{"formula": "InPt₅Ge", "sg": "P4/mmm", "xc": "HSE06", "calculated band gap [eV]": 0.00}